Simulation summary

## R3m InGaZnO$_{4}$ with 11.1% of the Zn atoms replaced by Ti (1.4×10²¹ cm⁻³), crystal with Ga and Zn in separate layers, periodic array of neutral dopants, at the undoped r2SCAN lattice, no spin-orbit coupling
LAK on r²SCAN geometries results
remark: not checked against measurements
total magnetic moment per dopant: 0.88 μB
Ti magnetic moment: 0.77 μB
moment carried by the atoms neighbouring titanium: -0.02 μB

## amorphous InGaZnO4 of low density (5.53 g/cm³), In atom (neighbours O at 2.15, 2.20, 2.23, 2.24 and 2.27 Å; H at 1.93 Å; nearest metal In at 3.15 Å; 1.93 Å from the defect) at interstitial H (charge -1; as H on metal; nearest metals In at 1.9 Å, In at 2.0 Å, In at 3.6 Å, In at 3.7 Å and In at 3.7 Å)
DFT-r2SCAN results
remark: not checked against measurements; a learned potential made the glass; usually not the lowest form at this charge; without the cell's charged background, about 0.2 eV higher per unit of positive charge; with the core hole its sign may differ
initial-state ΔBE(In 1s) vs. the In mean in the defect-free film: -0.04 eV
initial-state In 1s core-level binding energy shift relative to the same atom in the defect-free structure: 0.01 eV